Calculated properties

With DFT (r2SCAN), we obtain for RbK2H2F (space group I4/mmm, tetragonal) (-0.75% isotropic strain within the (001) plane) a strain perpendicular to the (001) plane of 0.278 %.

Calculations on CuMnAs (space group P4/nmm) (-1% biaxial strain in the (001) plane) with DFT-PBEsol (remark: not the ground state) yield a strain perpendicular to the (001) plane of 0.774 %.

With hybrid DFT (HSE06), we obtain for In2Ga2AlAs5 (space group I-4m2) (+0.8% biaxial strain in the (001) plane) a strain perpendicular to the (001) plane of -0.765 %.

With hybrid DFT (HSE06), we obtain for ordered Mg$_{0.5}$Hg$_{0.5}$Te (space group #115) (-0.5% biaxial strain in the (001) plane) a strain perpendicular to the (001) plane of 0.664 %.